crystal; case; functional; remark; C_Q(¹⁷O) [MHz]
a-In–Ga–Zn–O with cation ratio In:Ga:Zn = 10:1:1; O atom (bonded to 3 In at 1.99 to 2.16 Å), defect-free, quenched sample 4; HSE06 on r2SCAN geometries; "such values missed their lab check; a learned potential made the glass; the sign means little, as η is near 1"; 4.58